Computed values

Ga₄SiGe₃O₁₄ (space group R3̄m, no. 166)
functional: DFT-r2SCAN
conduction-band effective mass: 0.26 m_e

lead metaantimonate (PbSb₂O₆) (space group C2/m, no. 12)
functional: vdW-DF2
conduction-band effective mass: 0.52 m_e

HfZrSnS₆ (space group Cm, no. 8)
functional: r²SCAN+D3(BJ)
conduction-band effective mass: 0.60 m_e

HgMg₄Se₄Te (space group Imm2, no. 44)
functional: DFT-r2SCAN
conduction-band effective mass: 0.22 m_e